Calculated properties

Within transition-state theory on HSE06-D3(BJ)//r²SCAN+rVV10, the reaction [C6H5N]H* + Ru(EtCp)2 → [C6H5N]Ru(EtCp)* + EtCpH (Ru(EtCp)2 = bis(ethylcyclopentadienyl)ruthenium) at a full inhibitor layer of aniline (bound by aniline → C6H6N* + H*; 1.7 per nm²) on unpassivated a-HfO₂ slab without adsorbates (1.19 nm² surface unit cell, gas-phase pressure of 10 Pa) (remark: not checked against measurements; one patch of a glass that a learned potential made; with estimated vibrations) is found to have a log10 of the reverse rate constant in s⁻¹ (250 °C) of 4.8, a Arrhenius activation energy of desorption of the gaseous product (250 °C) of 0.57 eV, a log10 of the rate constant of desorption of the gaseous product in s⁻¹ (250 °C) of 12.2 and a log10 of the reaction probability per collision (250 °C) of -27.5.